Calculated properties

C₁₄H₂₆CuO₂₀S₂ (space group P1̄, triclinic) by r²SCAN+rVV10 -> magnitude of e²qQ/h at the S site 4.35 MHz, S NQR frequency ν_NQR (highest line) 2.18 MHz
VRuRhGa (space group P4mm, tetragonal) by r2SCAN -> magnitude of e²qQ/h at the Ga site 11.8 MHz, Ga NQR frequency ν_NQR (highest line) 5.92 MHz
SrGeSeO₆ (space group P312, trigonal) by r2SCAN -> magnitude of e²qQ/h at the Ge site 8.44 MHz, Ge NQR frequency ν_NQR (highest line) 1.41 MHz, Vzz(Se) 0.73 ×10²¹ V/m², asymmetry parameter of the electric field gradient at Se 0.00, Vzz(O) 13.9 ×10²¹ V/m², asymmetry parameter of the electric field gradient at O 0.65
Ba₃GdTiS₆ (space group R3̄c, rhombohedral) by r²SCAN+rVV10 -> magnitude of e²qQ/h at the Gd site 652 MHz, Gd NQR frequency ν_NQR (highest line) 326 MHz, Vzz(Ti) -7.33 ×10²¹ V/m², asymmetry parameter of the electric field gradient at Ti 0.00, magnitude of e²qQ/h at the Ti site 43.7 MHz, Ti NQR frequency ν_NQR (highest line) 9.37 MHz